Calculated properties

According to r²SCAN+D3(BJ), a freestanding sheet of SrMgBiI (R$\bar{3}$m) (1 monolayer) has an E$_f$ of -1.27 eV per atom.

At the DFT-PBEsol level, CuGe$_2$P$_3$ (Cc) shows an E$_f$ of -0.12 eV per atom.

At the BEEF-vdW level, Ba$_2$Pt$_2$In (C2/c) (remark: doubtful: it includes the strain energy of another functional's geometry) shows an E$_f$ of -0.77 eV per atom.

At the PET-OMat-S (machine-learned potential) level, Sc$_2$RuNi (P4/mmm) shows an E$_f$ of -0.55 eV per atom.

According to DFT-r2SCAN, CaHfNi$_2$ (P4/mmm) has an E$_f$ of -0.28 eV per atom.

According to HSE06+D3(BJ), HfTi4S4Se6 (P3m1) has an E$_f$ of -1.43 eV per atom.

At the DFT (LDA) level, ordered ZrMoSi$_{0.5}$Ge$_{0.5}$ (P2$_1$/m) (remark: doubtful: it includes the strain energy of another functional's geometry) shows an E$_f$ of -0.69 eV per atom.

At the DFT-PBEsol level, AgCuO$_2$ (P2$_1$/c) shows an E$_f$ of -0.38 eV per atom.

According to OFR2, SrAu2Zn2 (I4/mmm) (remark: doubtful: it includes the strain energy of another functional's geometry) has an E$_f$ of -0.52 eV per atom.

At the DFT-r2SCAN level, ZrNb$_3$C$_2$N$_2$ (P4/mmm) shows an E$_f$ of -1.11 eV per atom.

According to DFT-r2SCAN, SrTa$_2$O$_6$ (C2/m) has an E$_f$ of -3.27 eV per atom.

At the DFT (LDA) level, SrPt$_3$Si$_2$ (P6/mmm) shows an E$_f$ of -0.89 eV per atom.

At the DFT-PBEsol level, ordered Ta$_{0.5}$Nb$_{1.5}$TiC$_3$ (C2/m) shows an E$_f$ of -0.77 eV per atom.

At the PET-OMAD-S (machine-learned potential) level, Zr2TaSe6 (R-3) (remark: doubtful: it includes the strain energy of another functional's geometry) shows an E$_f$ of -1.15 eV per atom.

At the DFT-r2SCAN level, Rb$_2$Al$_3$ (I4/mmm) shows an E$_f$ of -0.01 eV per atom.

According to DFT-PBEsol, Sc5PBi4 (Immm) has an E$_f$ of -0.84 eV per atom.